[GGA-PBEsol] Zn3CdGe2O8 in #166: bulk modulus B = 177 GPa